First-principles data

When hexagonal MnNiGe (P63/mmc) (-3% biaxial strain in the (0001) plane) is calculated with DFT (LDA), the density of states within about 0.2 eV of the Fermi energy is 0.601 states/eV per atom, the spin polarization near the Fermi level is -10.11 % and the maximum atom-resolved spin moment is 2.396 μB.